Simulation summary

We ran r²SCAN on Ca2Pd4Sb3As (space group P-4m2) and found that its reflectance at 450 nm is 26 %, its reflectance at 550 nm is 55 %, its reflectance at 633 nm is 66 % and its reflectance at 650 nm is 68 %.